compound & space group & method & result \\
\hline
Cu2AgTeO6 & C2/c, #15 & r2SCAN+U & principal component of the electric field gradient at the tellurium site -4.15 ×10²¹ V/m²; EFG asymmetry (Te) 0.24 \\
RhNiSr2O6 & P21/c, #14 & r2SCAN+U & principal component of the electric field gradient at the strontium site 3.63 ×10²¹ V/m²; EFG asymmetry (Sr) 0.83; Sr NQCC (absolute value) 26.8 MHz; highest Sr NQR frequency 4.21 MHz; principal component of the electric field gradient at the nickel site -0.23 ×10²¹ V/m²; EFG asymmetry (Ni) 0.68 \\
La2CaN & R3m, #160 & r2SCAN+rVV10 & principal component of the electric field gradient at the calcium site -1.47 ×10²¹ V/m²; EFG asymmetry (Ca) 0.00; Ca NQCC (absolute value) 1.45 MHz; highest Ca NQR frequency 0.311 MHz; principal component of the electric field gradient at the nitrogen site 0.07 ×10²¹ V/m²; EFG asymmetry (N) 0.00 \\
Ti4Ni15Zn & P4/mmm & r²SCAN & principal component of the electric field gradient at the zinc site 0.25 ×10²¹ V/m²; EFG asymmetry (Zn) 0.00; Zn NQCC (absolute value) 0.735 MHz; highest Zn NQR frequency 0.220 MHz \\
Pt5YSb & P4/mmm, #123 & r²SCAN & principal component of the electric field gradient at the yttrium site -0.49 ×10²¹ V/m²; EFG asymmetry (Y) 0.00; principal component of the electric field gradient at the antimony site 1.74 ×10²¹ V/m²; EFG asymmetry (Sb) 0.00; Sb NQCC (absolute value) 22.9 MHz; highest Sb NQR frequency 6.87 MHz \\
Ni2ZnAsO6 & P1, #1 & r2SCAN+U & principal component of the electric field gradient at the zinc site 4.40 ×10²¹ V/m²; EFG asymmetry (Zn) 0.17; Zn NQCC (absolute value) 13.0 MHz; highest Zn NQR frequency 3.87 MHz; principal component of the electric field gradient at the arsenic site 3.52 ×10²¹ V/m²; EFG asymmetry (As) 0.40 \\
SnRhMnO6 & P42nm, #102 & r2SCAN+U & principal component of the electric field gradient at the tin site 6.04 ×10²¹ V/m²; EFG asymmetry (Sn) 0.48 \\
Co5RhAl6 & Cmmm & r²SCAN & principal component of the electric field gradient at the rhodium site 2.23 ×10²¹ V/m²; EFG asymmetry (Rh) 0.07 \\
LiUO5B & P21/c, #14 & r²SCAN & principal component of the electric field gradient at the boron site 3.01 ×10²¹ V/m²; EFG asymmetry (B) 0.16; B NQCC (absolute value) 2.95 MHz; highest B NQR frequency 1.48 MHz \\
SrO & P63/mmc, #194 & r²SCAN & principal component of the electric field gradient at the strontium site -1.59 ×10²¹ V/m²; EFG asymmetry (Sr) 0.00; Sr NQCC (absolute value) 11.7 MHz; highest Sr NQR frequency 1.95 MHz; principal component of the electric field gradient at the oxygen site -0.71 ×10²¹ V/m²; EFG asymmetry (O) 0.00 \\
Os2K3RbO6 & P-3, #147 & r²SCAN & principal component of the electric field gradient at the rubidium site -2.64 ×10²¹ V/m²; EFG asymmetry (Rb) 0.00; Rb NQCC (absolute value) 8.51 MHz; highest Rb NQR frequency 4.26 MHz; principal component of the electric field gradient at the oxygen site 3.74 ×10²¹ V/m²; EFG asymmetry (O) 0.59 \\
PuPb3O6 & R-3, #148 & r2SCAN+U & principal component of the electric field gradient at the lead site -30.6 ×10²¹ V/m²; EFG asymmetry (Pb) 0.27 \\
Pt4ZrMg3 & P4/mmm, #123 & r²SCAN & principal component of the electric field gradient at the zirconium site -3.86 ×10²¹ V/m²; EFG asymmetry (Zr) 0.00; Zr NQCC (absolute value) 16.4 MHz; highest Zr NQR frequency 4.93 MHz \\
CeI2Br2 & C2/c, #15 & r2SCAN+rVV10 & principal component of the electric field gradient at the bromine site 4.76 ×10²¹ V/m²; EFG asymmetry (Br) 0.53; Br NQCC (absolute value) 35.5 MHz; highest Br NQR frequency 18.6 MHz \\
LiCaOCl & P63mc & r²SCAN & principal component of the electric field gradient at the lithium site -0.38 ×10²¹ V/m²; EFG asymmetry (Li) 0.00; Li NQCC (absolute value) 0.366 MHz; highest Li NQR frequency 0.183 MHz; principal component of the electric field gradient at the calcium site 6.16 ×10²¹ V/m²; EFG asymmetry (Ca) 0.00 \\
Sc2BaS3 & P-3m1, #164 & r²SCAN & principal component of the electric field gradient at the barium site -15.6 ×10²¹ V/m²; EFG asymmetry (Ba) 0.00; Ba NQCC (absolute value) 88.8 MHz; highest Ba NQR frequency 44.4 MHz; principal component of the electric field gradient at the scandium site 0.26 ×10²¹ V/m²; EFG asymmetry (Sc) 0.00 \\